Simulation summary

We ran r2SCAN on monoclinic AgCu3Zn (C2/c, no. 15) and found that its N(E) within ~0.2 eV of EF is 0.267 states/eV per atom.
We ran MACE-MPA-0 (machine-learned potential) on trigonal AuCuPd2Sn4 (P312, no. 149) and found that its ΔEf is -0.31 eV/atom.